First-principles data

crystal	space group	system	theory	cleavage energy Ecl [J/m2]
HfVS4	P2/m	sheet, 2 layers	PBE+D3(BJ)	0.52
HfPtS2Se2	Pm, no. 6	nanosheet, 1-layer-thick film	MACE-MPA-0+D3(BJ) (machine-learned potential)	0.57
claudetite (As2O3)	-	nanosheet, N = 2 layers	PBE+D3(BJ)	0.31
2H-NbS2	P6_3/mmc, no. 194	nanosheet, N = 5 layers	LDA	0.27
BiSbSeTe2	P2/m	sheet, 1 layer	rev-vdW-DF2	0.34
2H beta-GaSe	-	nanosheet, N = 4 layers	PET-OMAD-S+D3(BJ) (machine-learned potential)	0.49
H4CdZnO4	P2/m	sheet, 1 layer	MACE-MPA-0+D3(BJ) (machine-learned potential)	0.42
VNi3Te8	C2/m, no. 12	nanosheet, 1-layer-thick film	rVV10	0.60